Relaxed structures from a DFT study of interstitial O near the interface of ZrO2/SiO2 on Si(001)

They can include metastable forms and reference structures, such as a clean host or a free molecule. Learned potentials proposed many of the starting structures, and made any amorphous part.

A periodic cell (H4O131Si122Zr33, charge -2), relaxed in HSE06:
290
Lattice="10.8885 0 0 0 10.8885 0 1.0815 -0.3679 38.1182" pbc="T T T"
O 3.13 8.249 0.001
Si 1.77 1.718 0.418
O 3.041 2.706 0.376
Si 4.153 3.895 0.414
Si 2.128 7.013 0.358
O 8.466 8.185 0.351
Si 9.614 9.336 0.395
Si 7.405 6.97 0.544
Si 4.226 9.366 0.464
Si 7.596 1.827 0.608
Si 9.308 3.558 0.68
Si 0.386 8.131 1.59
Si 2.959 0.036 1.666
Si 8.563 0.053 1.788
Si 5.797 2.804 1.75
Si 3.102 5.468 1.81
Si 5.759 8.154 1.764
Si 0.23 2.71 1.876
Si 8.457 5.375 1.88
Si 4.39 1.372 3.034
Si 1.643 4.138 3.122
Si 9.919 6.797 3.062
Si 1.657 9.519 3.05
Si 7.126 9.56 3.088
Si 7.054 4.111 3.239
Si 4.441 6.809 3.18
Si 9.887 1.302 3.255
Si 5.726 0.011 4.439
Si 3.026 2.728 4.421
Si 8.506 8.161 4.413
Si 8.465 2.712 4.513
Si 0.313 5.468 4.506
Si 3.028 8.193 4.451
Si 0.355 10.82 4.535
Si 5.74 5.468 4.588
Si 1.697 1.365 5.833
Si 7.082 1.352 5.83
Si 4.344 4.073 5.848
Si 1.673 6.833 5.832
Si 4.383 9.544 5.833
Si 9.83 9.49 5.845
Si 9.829 4.093 5.853
Si 7.151 6.838 5.856
Si 3.034 0.015 7.215
Si 8.455 -0.014 7.166
Si 0.307 2.716 7.189
Si 5.725 2.717 7.183
Si 8.473 5.447 7.223
Si 3.004 5.46 7.189
Si 0.296 8.144 7.208
Si 5.753 8.184 7.196
Si 9.8 1.353 8.531
Si 1.647 4.107 8.546
Si 7.075 4.074 8.549
Si 4.379 6.802 8.546
Si 1.649 9.521 8.548
Si 4.394 1.378 8.576
Si 9.826 6.803 8.591
Si 7.114 9.542 8.56
Si 5.768 0.019 9.917
Si 11.132 -0.034 9.883
Si 8.421 2.696 9.901
Si 3.03 2.777 9.896
Si 0.284 5.43 9.935
Si 5.721 5.432 9.916
Si 3.025 8.171 9.906
Si 8.445 8.167 9.934
Si 1.629 1.372 11.129
Si 9.751 4.075 11.246
Si 4.421 9.533 11.245
Si 7.093 1.353 11.339
Si 4.385 4.099 11.332
Si 1.654 6.811 11.265
Si 7.057 6.805 11.274
Si 9.777 9.528 11.322
Si 3.032 0.077 12.457
Si 11.118 2.643 12.488
Si 8.398 5.444 12.628
Si 11.173 8.154 12.629
Si 8.389 -0.05 12.743
Si 5.74 2.719 12.714
Si 3.025 5.509 12.66
Si 5.738 8.173 12.673
Si 1.582 4.036 13.762
Si 1.727 9.594 13.792
Si 4.335 1.309 13.99
Si 9.829 1.316 13.983
Si 9.784 6.801 13.981
Si 7.066 4.112 14.09
Si 4.308 6.924 14.096
Si 7.054 9.469 14.193
Si 2.665 2.509 15.122
Si 10.978 5.164 15.125
Si 0.603 0.166 15.2
Si 8.763 2.946 15.264
Si 3.331 8.778 15.28
Si 5.154 10.392 15.284
Si 5.892 5.763 15.364
Si 8.285 7.839 15.501
O 1.614 1.369 15.626
O 9.887 4.062 15.717
O 7.107 6.757 15.808
H 0.873 5.788 16.211
O 3.043 3.311 16.476
O 8.208 2.175 16.592
O 11.246 10.241 16.6
H 5.444 -0.074 16.684
O 2.546 8.68 16.746
O 5.122 5.418 16.753
O 8.958 8.121 16.971
Si 1.327 9.376 17.595
O 6.465 3.554 17.877
Si 2.569 3.393 18.025
O 10.04 5.944 18.027
Si 7.847 2.732 18.078
O 1.055 4.01 18.128
Si 5.313 4.652 18.161
Si 9.812 7.535 18.237
O 11.265 8.248 18.25
O 9.203 3.517 18.539
O 2.62 1.926 18.664
O 3.823 4.22 18.664
Si 10.488 4.528 18.704
O 1.976 10.289 18.752
O 7.406 1.566 19.076
O 5.952 5.562 19.322
Si 2.03 0.775 19.625
O 9.019 7.811 19.638
O 11.398 1.237 19.968
O 6.56 10.143 20.077
O 10.699 4.774 20.268
Si 7.454 0.592 20.367
O 9.051 0.3 20.522
Si 6.34 5.242 20.869
O 2.891 0.62 20.966
Si 10.324 1.055 21.143
O 7.777 4.579 21.15
Si 9.159 8.056 21.246
Zr 5.879 8.87 21.431
O 5.211 4.232 21.48
O 6.324 6.729 21.516
O 10.336 9.006 21.621
O 3.157 5.809 21.699
O 4.021 8.257 21.681
O 6.992 1.228 21.762
O 9.981 2.457 21.941
Zr 9.685 4.517 21.897
O 9.276 6.639 22.073
O 7.821 8.629 22.055
O 2.809 3.194 22.239
Si 3.819 4.439 22.245
O 1.471 7.739 22.224
O 10.95 0.31 22.435
Si 2.956 7.262 22.376
O 5.225 10.349 22.715
Zr 3.131 1.087 22.901
O 11.236 4.857 23.233
Zr 11.511 9.259 23.211
Zr 7.548 6.734 23.357
O 2.518 9.994 23.398
Zr 6.474 0.889 23.679
O 4.836 2.019 23.697
O 1.529 1.851 23.798
O 6.418 5.141 23.826
O 3.77 4.711 23.881
O 8.804 4.913 23.972
O 3.315 7.326 24.046
O 5.82 7.742 24.007
Zr 10.363 1.566 24.065
O 8.333 2.016 24.071
Zr 1.814 3.856 24.242
Zr 4.336 9.321 24.33
O 11.394 7.836 24.761
O 10.569 10.638 24.834
Zr 10.346 6.025 24.872
O 8.683 7.469 24.85
Zr 7.43 3.66 25.017
Zr 4.97 6.034 24.999
O 6.172 10.165 25.045
O 3.676 0.369 25.228
O 10.931 3.13 25.323
O 1.306 5.503 25.588
O 6.492 1.717 25.651
O 2.661 3.039 25.941
O 5.55 4.102 25.856
Zr 4.516 2.252 26.055
Zr 2.059 7.344 26.123
O 3.629 8.781 26.186
O 6.595 6.331 26.374
O 3.695 6.07 26.562
O 8.525 9.742 26.629
O 9.655 6.026 26.738
O 7.952 3.784 26.903
Zr 8.219 7.599 26.873
Zr 10.425 10.457 26.915
O 1.408 0.804 26.97
O 1.168 9.127 27.024
Zr 6.692 10.597 26.957
O 9.869 1.509 27.095
Zr 2.917 10.444 27.138
Zr 0.841 2.731 27.232
O 4.732 0.651 27.49
Zr 6.38 4.789 27.816
O 6.497 8.758 27.873
O 4.9 3.288 28.044
O 7.278 1.137 28.223
O 1.82 6.905 28.166
O 9.822 7.919 28.214
O 10.292 3.992 28.342
O 2.198 3.688 28.376
Zr 8.838 2.511 28.528
Zr 3.156 5.44 28.552
O 7.757 6.291 28.679
Zr 9.745 5.889 28.976
O 5.106 6.05 28.963
O 10.507 10.349 28.966
O 2.705 9.728 29.076
Zr 11.573 8.512 29.167
Zr 5.561 1.78 29.305
O 7.201 3.512 29.424
O 11.593 1.874 29.452
Zr 6.009 7.784 29.582
O 5.589 -0.177 29.949
O 3.59 1.486 29.863
O 10.932 6.891 30.237
Zr 2.172 2.901 30.337
O 9.11 1.885 30.396
O 2.776 5.006 30.401
Zr 3.825 10.363 30.642
Zr 10.721 0.469 30.766
O 7.356 7.928 30.924
O 4.587 8.4 30.857
O 9.325 4.668 31.003
O 11.476 9.35 31.037
O 5.654 2.67 31.189
Zr 7.703 3.241 31.519
O 11.762 3.784 31.668
O 1.662 0.898 31.812
O 3.267 3.264 32.214
Si 10.441 4.549 32.174
O 9.614 0.011 32.384
O 4.186 0.925 32.448
O 2.201 7.304 32.367
Si 4.659 2.508 32.481
O 7.001 4.789 32.498
Zr 11.089 7.958 32.476
Si 7.601 8.22 32.498
O 7.583 1.611 32.601
Zr 2.421 5.244 32.551
O 4.296 5.926 32.571
O 3.083 9.759 32.651
O 11.076 5.884 32.792
O 9.116 7.855 32.761
O 7.252 9.775 32.825
Si 2.695 0.409 32.993
Zr 4.07 7.784 32.958
Si 8.188 0.214 33.12
O 6.446 7.301 33.325
O 9.893 3.608 33.403
O 5.351 2.846 33.823
Si 6.671 5.666 33.804
O 11.336 8.936 34.213
O 2.422 0.885 34.477
O 2.345 5.346 34.542
O 8.082 5.787 34.581
O 8.202 0.335 34.745
O 5.656 5.008 34.857
O 3.713 7.553 34.908
Si 10.378 3.486 34.986
O 11.878 2.894 35.218
Si 5.36 3.438 35.43
Si 2.372 2.088 35.596
O 9.287 2.53 35.648
O 3.727 2.935 35.636
Si 2.671 6.511 35.595
O 6.63 2.348 35.745
O 10.254 4.944 35.682
O 9.684 7.534 35.676
Si 11.076 8.363 35.686
Si 8.006 1.553 35.792
Si 9.073 6.058 35.782
O 1.36 7.345 36.068
O 2.214 1.296 37.03
O 10.998 9.406 36.963
O 5.498 4.03 37.057
O 3.052 5.872 37.061
O 8.25 5.957 37.19
O 8.192 0.895 37.274
H 5.957 9.586 37.384
H 10.93 3.626 37.502

A periodic cell (H4O131Si122Zr33, charge +1, net moment 1 μB), relaxed in HSE06:
290
Lattice="10.8885 0 0 0 10.8885 0 1.0815 -0.3679 38.1182" pbc="T T T"
O 2.901 2.71 0.208
Si 4.074 3.838 0.278
O 8.407 8.147 0.309
Si 9.552 9.298 0.326
Si 1.648 1.7 0.442
Si 2.078 7.042 0.353
Si 4.178 9.387 0.451
Si 7.57 1.801 0.595
Si 7.314 6.98 0.577
Si 9.248 3.57 0.659
Si 0.328 8.138 1.58
Si 2.896 0.042 1.661
Si 5.728 2.784 1.679
Si 3.081 5.453 1.73
Si 8.538 0.031 1.769
Si 5.7 8.191 1.786
Si 0.164 2.743 1.896
Si 8.397 5.376 1.875
Si 4.334 1.38 3.005
Si 9.87 6.796 3.041
Si 1.597 9.522 3.036
Si 1.622 4.151 3.088
Si 4.394 6.792 3.145
Si 7.095 9.572 3.084
Si 9.838 1.295 3.241
Si 6.978 4.099 3.193
Si 5.687 0.027 4.424
Si 2.986 2.735 4.412
Si 2.974 8.179 4.426
Si 8.466 8.162 4.41
Si 8.4 2.705 4.486
Si 0.282 5.477 4.484
Si 0.312 10.824 4.534
Si 5.692 5.46 4.569
Si 1.657 1.368 5.817
Si 7.034 1.358 5.821
Si 4.302 4.076 5.837
Si 9.786 4.09 5.81
Si 1.628 6.837 5.819
Si 7.108 6.831 5.831
Si 4.34 9.54 5.795
Si 9.789 9.492 5.835
Si 2.999 0.012 7.197
Si 8.412 -0.01 7.158
Si 0.262 2.72 7.171
Si 5.684 2.724 7.181
Si 8.439 5.445 7.202
Si 2.962 5.463 7.181
Si 0.256 8.149 7.205
Si 5.713 8.185 7.176
Si 9.761 1.357 8.513
Si 1.605 4.108 8.527
Si 7.044 4.079 8.533
Si 4.343 6.806 8.528
Si 1.616 9.524 8.532
Si 7.073 9.54 8.54
Si 4.356 1.374 8.559
Si 9.787 6.803 8.572
Si 5.734 0.018 9.909
Si 11.098 -0.029 9.871
Si 8.387 2.7 9.896
Si 2.993 2.777 9.88
Si 5.69 5.439 9.905
Si 11.138 5.434 9.925
Si 2.993 8.176 9.898
Si 8.408 8.169 9.921
Si 1.598 1.373 11.111
Si 9.72 4.082 11.233
Si 4.393 9.53 11.235
Si 7.061 1.353 11.325
Si 4.354 4.099 11.311
Si 1.622 6.815 11.251
Si 7.026 6.81 11.261
Si 9.743 9.531 11.303
Si 3.003 0.082 12.448
Si 11.091 2.647 12.477
Si 2.998 5.511 12.645
Si 8.372 5.454 12.624
Si 11.141 8.161 12.618
Si 8.36 -0.05 12.736
Si 5.709 2.722 12.702
Si 5.714 8.174 12.676
Si 1.556 4.041 13.743
Si 1.701 9.596 13.774
Si 4.308 1.31 13.977
Si 9.808 1.317 13.963
Si 9.76 6.811 13.973
Si 7.039 4.116 14.069
Si 4.28 6.918 14.086
Si 7.03 9.473 14.192
Si 2.641 2.517 15.112
Si 10.961 5.173 15.115
Si 0.582 0.171 15.194
Si 8.745 2.954 15.242
Si 3.303 8.773 15.265
Si 5.125 10.395 15.279
Si 5.872 5.761 15.365
Si 8.267 7.842 15.512
O 1.588 1.379 15.614
O 9.866 4.071 15.69
O 7.086 6.76 15.786
H 0.857 5.791 16.203
O 3.032 3.332 16.453
O 8.189 2.187 16.564
O 11.225 10.234 16.583
H 5.412 -0.068 16.677
O 2.512 8.654 16.721
O 5.126 5.414 16.763
O 8.927 8.105 16.99
Si 1.303 9.361 17.575
O 6.476 3.556 17.907
Si 2.573 3.394 18.008
O 10.041 5.933 18.028
Si 7.86 2.729 18.061
O 1.062 4.008 18.129
Si 5.315 4.647 18.171
Si 9.798 7.52 18.247
O 11.24 8.251 18.253
O 9.217 3.503 18.524
O 2.635 1.912 18.614
O 3.825 4.208 18.663
Si 10.493 4.519 18.701
O 1.977 10.273 18.72
O 7.451 1.534 19.036
O 5.935 5.562 19.346
Si 2.044 0.765 19.572
O 9.021 7.769 19.667
O 11.424 1.242 19.944
O 6.617 10.117 20.036
Si 7.505 0.571 20.324
O 10.692 4.758 20.271
O 9.094 0.264 20.515
O 2.918 0.597 20.91
Si 6.344 5.207 20.877
Si 10.365 1.031 21.124
O 7.788 4.559 21.155
Si 9.171 8.011 21.273
Zr 5.939 8.832 21.365
O 5.244 4.176 21.503
O 6.321 6.678 21.568
O 7.04 1.229 21.713
O 10.34 8.969 21.656
O 3.218 5.776 21.753
O 10.004 2.421 21.94
Zr 9.685 4.479 21.89
O 4.099 8.248 21.953
O 9.287 6.605 22.12
O 7.819 8.59 22.064
O 2.818 3.166 22.228
O 1.511 7.696 22.247
Si 3.857 4.384 22.271
O 11.024 0.295 22.41
Si 2.981 7.199 22.464
O 5.345 10.296 22.656
Zr 3.104 1.048 22.833
O 11.246 4.817 23.228
Zr 11.544 9.238 23.207
Zr 7.542 6.655 23.396
O 2.55 9.974 23.362
Zr 6.544 0.877 23.611
O 4.842 1.952 23.666
O 1.567 1.835 23.814
O 3.82 4.606 23.924
O 6.431 5.042 23.926
Zr 10.396 1.558 24.039
O 8.817 4.895 24.008
O 8.376 2.02 24.085
O 3.31 7.221 24.13
O 5.846 7.637 24.128
Zr 1.815 3.846 24.246
Zr 4.397 9.222 24.227
Zr 10.384 6.042 24.825
O 11.424 7.847 24.772
O 10.597 10.638 24.833
O 8.686 7.463 24.861
O 6.19 10.177 24.98
Zr 7.473 3.641 25.129
Zr 4.992 5.951 25.086
O 3.671 0.331 25.184
O 10.959 3.089 25.343
O 6.538 1.704 25.617
O 1.337 5.495 25.554
Zr 4.495 2.212 25.813
O 2.672 3.035 25.984
O 5.553 4.032 26.037
Zr 2.101 7.326 26.131
O 3.667 8.778 26.131
O 6.658 6.289 26.434
O 3.716 6.037 26.629
O 8.561 9.781 26.619
O 9.733 6.012 26.699
Zr 6.768 -0.224 26.86
Zr 8.259 7.6 26.869
Zr 10.48 10.439 26.901
O 1.429 0.798 26.985
O 7.95 3.767 27.03
O 1.241 9.141 27
Zr 2.983 10.477 27.028
O 9.89 1.481 27.154
Zr 0.892 2.741 27.246
O 4.668 0.909 27.454
O 6.457 8.837 27.682
Zr 6.453 4.928 27.995
O 9.935 7.95 28.122
O 1.856 6.88 28.183
O 7.217 1.154 28.29
O 10.344 3.941 28.332
O 2.206 3.76 28.442
Zr 8.844 2.504 28.528
O 4.86 3.681 28.561
Zr 3.316 5.47 28.623
O 7.973 6.204 28.666
Zr 9.907 5.892 28.869
O 5.165 6.396 28.978
O 2.745 9.697 29.013
O 10.57 10.345 28.995
Zr 11.67 8.526 29.116
Zr 5.546 1.895 29.315
O 11.718 1.879 29.511
O 7.232 3.461 29.538
Zr 5.774 8.323 29.53
O 5.377 10.496 29.778
O 3.676 1.515 30.021
Zr 2.277 2.955 30.349
O 10.992 6.967 30.255
O 9.171 1.86 30.425
O 2.805 5.091 30.507
O 7.395 8.295 30.533
Zr 10.831 0.489 30.73
Zr 3.594 10.364 30.654
O 9.442 4.625 30.947
O 4.426 8.486 31.046
O 11.734 9.385 31.023
O 5.764 2.535 31.396
Zr 7.834 3.227 31.538
O 1.883 0.859 31.776
O 0.948 3.699 31.791
Si 7.709 8.471 32.1
Si 10.48 4.502 32.157
O 3.387 3.361 32.262
O 7.117 4.935 32.337
Zr 11.14 7.937 32.333
O 9.838 0.101 32.446
O 2.289 7.257 32.421
O 9.155 7.917 32.414
O 7.413 9.989 32.542
Zr 2.347 5.198 32.574
O 4.448 5.918 32.598
Si 4.737 2.594 32.664
O 7.779 1.733 32.819
O 11.124 5.843 32.773
O 3.158 9.811 32.82
O 6.576 7.575 32.919
O 4.209 1.086 33.002
Si 8.385 0.278 33.115
Si 2.702 0.444 33.135
Zr 4.02 7.926 33.104
O 9.791 3.61 33.349
Si 6.698 6.001 33.416
O 5.092 5.911 33.893
O 5.396 3.234 34.008
O 11.241 8.765 34.157
O 1.951 0.721 34.508
O 2.432 5.284 34.551
O 8.313 0.122 34.745
O 7.549 5.867 34.75
Si 10.071 3.435 34.974
O 3.403 7.698 34.984
O 11.567 2.817 35.316
O 8.837 2.563 35.525
Si 5.131 2.763 35.546
Si 1.999 1.874 35.648
O 3.516 2.472 35.561
O 9.882 4.91 35.608
Si 2.499 6.498 35.61
O 9.412 7.512 35.578
Si 10.881 8.219 35.614
O 6.256 1.584 35.739
Si 7.868 1.28 35.772
Si 8.755 6.066 35.791
O 1.039 7.064 36.017
O 5.447 3.78 36.799
O 10.909 9.291 36.871
O 1.926 1.191 37.125
O 2.977 5.902 37.058
O 8.04 5.964 37.246
O 8.211 0.795 37.273
H 5.911 9.602 37.368
H 10.837 3.632 37.463
O 4.178 7.889 38.102

A periodic cell (H4O131Si122Zr33, charge -1, net moment 1 μB), relaxed in HSE06:
290
Lattice="10.8885 0 0 0 10.8885 0 1.0815 -0.3679 38.1182" pbc="T T T"
O 2.912 2.696 0.217
Si 4.079 3.832 0.299
O 8.409 8.143 0.31
Si 2.078 7.032 0.354
Si 9.559 9.291 0.352
Si 1.659 1.684 0.453
Si 4.18 9.377 0.463
Si 7.574 1.792 0.601
Si 7.318 6.967 0.553
Si 9.255 3.554 0.67
Si 0.333 8.126 1.581
Si 2.901 0.031 1.669
Si 5.734 2.776 1.68
Si 3.08 5.447 1.728
Si 8.54 0.023 1.773
Si 5.707 8.171 1.775
Si 0.172 2.726 1.899
Si 8.396 5.37 1.861
Si 4.341 1.371 3.016
Si 9.87 6.785 3.046
Si 1.601 9.51 3.046
Si 1.625 4.143 3.097
Si 4.398 6.782 3.149
Si 7.094 9.558 3.088
Si 6.986 4.091 3.195
Si 9.841 1.285 3.251
Si 5.69 0.014 4.423
Si 2.99 2.729 4.41
Si 2.981 8.169 4.425
Si 8.469 8.153 4.406
Si 8.405 2.698 4.485
Si 0.284 5.47 4.482
Si 0.316 10.815 4.535
Si 5.698 5.453 4.566
Si 1.663 1.361 5.822
Si 7.038 1.35 5.824
Si 4.307 4.07 5.841
Si 9.79 4.083 5.816
Si 1.632 6.83 5.824
Si 7.113 6.825 5.836
Si 4.344 9.531 5.803
Si 9.791 9.483 5.84
Si 3.004 0.006 7.196
Si 8.417 -0.016 7.155
Si 0.267 2.714 7.169
Si 5.689 2.717 7.177
Si 8.444 5.44 7.2
Si 2.967 5.457 7.178
Si 0.261 8.142 7.202
Si 5.718 8.179 7.175
Si 9.768 1.351 8.517
Si 1.611 4.103 8.532
Si 7.049 4.072 8.536
Si 4.347 6.8 8.532
Si 1.62 9.519 8.536
Si 7.078 9.536 8.545
Si 4.361 1.37 8.564
Si 9.793 6.797 8.577
Si 5.739 0.015 9.907
Si 11.104 -0.033 9.869
Si 8.395 2.696 9.891
Si 2.999 2.773 9.88
Si 5.695 5.434 9.9
Si 11.143 5.429 9.925
Si 2.998 8.171 9.895
Si 8.414 8.165 9.92
Si 1.602 1.371 11.118
Si 9.726 4.075 11.239
Si 4.395 9.531 11.238
Si 7.069 1.351 11.327
Si 4.359 4.098 11.315
Si 1.628 6.811 11.255
Si 7.03 6.805 11.264
Si 9.751 9.528 11.307
Si 3.007 0.078 12.447
Si 11.097 2.644 12.48
Si 8.376 5.448 12.619
Si 3.006 5.511 12.646
Si 11.15 8.16 12.618
Si 8.369 -0.049 12.734
Si 5.717 2.722 12.7
Si 5.718 8.174 12.668
Si 1.566 4.037 13.751
Si 1.704 9.598 13.787
Si 4.315 1.31 13.976
Si 9.812 1.317 13.976
Si 9.765 6.807 13.971
Si 7.045 4.115 14.078
Si 4.289 6.923 14.09
Si 7.039 9.47 14.188
Si 2.654 2.515 15.114
Si 10.964 5.17 15.11
Si 0.589 0.174 15.2
Si 8.748 2.954 15.249
Si 3.314 8.78 15.271
Si 5.135 10.395 15.272
Si 5.88 5.767 15.358
Si 8.275 7.842 15.502
O 1.598 1.381 15.621
O 9.87 4.071 15.701
O 7.096 6.761 15.799
H 0.859 5.793 16.197
O 3.049 3.316 16.466
O 8.2 2.19 16.584
O 11.24 10.256 16.605
H 5.422 -0.067 16.671
O 2.535 8.686 16.741
O 5.123 5.425 16.755
O 8.947 8.114 16.978
Si 1.323 9.387 17.594
O 6.484 3.579 17.899
Si 2.585 3.397 18.017
O 10.056 5.948 18.032
Si 7.863 2.748 18.073
O 1.071 4.014 18.128
Si 5.321 4.669 18.165
Si 9.814 7.537 18.241
O 11.259 8.264 18.256
O 9.224 3.52 18.534
O 2.643 1.928 18.653
O 3.834 4.224 18.664
Si 10.506 4.532 18.702
O 1.983 10.292 18.755
O 7.433 1.577 19.07
O 5.947 5.589 19.331
Si 2.054 0.782 19.619
O 9.031 7.797 19.656
O 11.429 1.257 19.976
O 6.599 10.156 20.065
O 10.713 4.772 20.27
Si 7.493 0.607 20.357
O 9.086 0.298 20.512
Si 6.357 5.255 20.867
O 2.92 0.628 20.961
Si 10.351 1.057 21.141
O 7.8 4.602 21.146
Si 9.188 8.048 21.261
Zr 5.933 8.885 21.413
O 5.248 4.232 21.492
O 6.34 6.732 21.54
O 10.363 9.003 21.629
O 3.205 5.818 21.717
O 7.042 1.245 21.756
O 4.083 8.283 21.827
O 9.993 2.452 21.948
Zr 9.701 4.51 21.892
O 9.309 6.64 22.108
O 7.846 8.627 22.065
O 2.843 3.203 22.248
O 1.515 7.751 22.225
Si 3.861 4.442 22.261
O 10.977 0.315 22.437
Si 2.989 7.255 22.417
O 5.282 10.368 22.691
Zr 3.167 1.098 22.891
O 11.258 4.824 23.232
Zr 0.661 9.273 23.205
Zr 7.565 6.71 23.377
O 2.555 10.012 23.41
Zr 6.507 0.923 23.666
O 4.864 2.027 23.71
O 1.566 1.851 23.803
O 3.812 4.705 23.899
O 6.443 5.114 23.877
O 8.826 4.911 23.991
Zr 10.396 1.586 24.06
O 8.362 2.049 24.107
O 3.324 7.299 24.086
O 5.852 7.708 24.072
Zr 1.854 3.854 24.25
Zr 4.39 9.293 24.281
O 11.421 7.854 24.746
O 10.6 -0.223 24.85
Zr 10.384 6.039 24.836
O 8.695 7.465 24.869
Zr 5.004 6.015 25.047
O 6.222 10.183 24.993
Zr 7.47 3.676 25.091
O 3.723 0.369 25.253
O 10.979 3.112 25.352
O 1.347 5.512 25.552
O 6.527 1.717 25.686
O 5.573 4.1 25.944
O 2.703 3.041 25.962
Zr 4.561 2.274 26.116
Zr 2.09 7.349 26.094
O 3.671 8.769 26.151
O 6.66 6.287 26.413
O 3.707 6.055 26.587
O 8.572 9.749 26.642
O 9.744 6.011 26.708
Zr 8.257 7.584 26.889
Zr 10.468 10.457 26.917
Zr 6.751 10.623 26.898
O 1.452 0.808 27.006
O 7.966 3.756 26.994
O 1.216 9.138 26.994
Zr 2.98 10.454 27.063
O 9.914 1.502 27.158
Zr 0.903 2.741 27.25
O 4.755 0.688 27.532
O 6.453 8.783 27.711
Zr 6.438 4.845 27.929
O 4.988 3.267 28.183
O 1.83 6.893 28.153
O 9.901 7.925 28.171
O 7.306 1.076 28.319
O 2.294 3.703 28.405
O 10.369 3.949 28.351
Zr 8.856 2.5 28.557
Zr 3.218 5.504 28.578
O 7.936 6.166 28.647
Zr 9.88 5.885 28.911
O 5.137 6.231 28.951
O 2.734 9.663 29.024
O 10.563 10.349 29.002
Zr 11.642 8.529 29.137
Zr 5.617 1.719 29.384
O 0.847 1.873 29.515
O 7.221 3.454 29.535
Zr 5.792 8.192 29.555
O 5.439 10.448 29.861
O 3.698 1.464 30.016
O 11.018 6.942 30.248
O 9.194 1.873 30.428
Zr 2.302 2.928 30.362
O 2.77 5.042 30.436
O 7.417 8.245 30.536
Zr 3.617 10.294 30.679
Zr 10.854 0.494 30.756
O 9.429 4.65 30.971
O 4.419 8.403 30.983
O 11.719 9.386 31.03
O 5.763 2.529 31.399
Zr 7.806 3.288 31.569
O 1.92 0.829 31.793
O 0.955 3.701 31.765
Si 7.738 8.455 32.107
O 3.396 3.348 32.241
Si 10.504 4.509 32.162
O 7.011 4.915 32.38
O 4.386 5.944 32.368
O 9.2 7.942 32.405
Zr 11.19 7.937 32.387
O 9.862 0.148 32.467
O 2.287 7.279 32.45
O 7.454 9.994 32.505
Zr 2.413 5.23 32.56
Si 4.746 2.608 32.68
O 7.781 1.752 32.806
O 11.138 5.851 32.771
O 3.257 9.79 32.792
O 6.605 7.573 32.913
O 4.243 1.104 33.047
Si 8.391 0.298 33.105
Si 2.763 0.401 33.147
Zr 4.127 7.774 33.16
O 9.818 3.618 33.359
Si 6.615 5.996 33.496
O 5.385 3.278 34.019
O 11.261 8.79 34.193
O 5.19 6.122 34.257
O 2.002 0.677 34.52
O 2.42 5.297 34.544
O 7.729 5.817 34.64
O 8.303 0.139 34.734
Si 10.111 3.435 34.981
O 3.33 7.752 34.995
O 11.593 2.777 35.309
O 8.864 2.571 35.525
Si 2.026 1.842 35.649
O 3.529 2.47 35.574
Si 5.137 2.791 35.555
O 9.965 4.901 35.645
Si 2.497 6.507 35.611
O 9.44 7.524 35.598
Si 10.904 8.23 35.646
O 6.273 1.617 35.731
Si 7.88 1.299 35.769
Si 8.818 6.055 35.77
O 1.034 7.055 36.054
O 5.45 3.786 36.822
O 10.927 9.303 36.901
O 1.948 1.168 37.13
O 2.986 5.899 37.055
O 8.063 5.957 37.212
O 8.219 0.803 37.267
H 5.912 9.598 37.383
H 10.85 3.598 37.472
O 4.176 7.885 38.11
